Simulation summary

At the HSE level, neutral phosphorus on the arsenic site (P_As) in hexagonal ordered TaAs₀.₄P₀.₆ (P6̄m2) (30-atom cell, from the pure elements) (remark: doubtful: it includes the strain energy of another functional's geometry) shows a formation enthalpy of -0.6 eV.